- diamond cubic Si (space group Fd-3m), interstitial Fe next to interstitial H, charge 0, spin 3/2, about Cs symmetry, nucleus: Si with 3 Si at 2.36 to 2.42 Å and 1 Fe at 2.44 Å, 2.44 Å from the atom with the most spin: PBEsol on HSE06 geometries (remark: the isotropic part lacks core polarization) isotropic ²⁹Si hyperfine coupling a -23.8 MHz, axial ²⁹Si hyperfine coupling b (A∥ = a + 2b) -5.67 MHz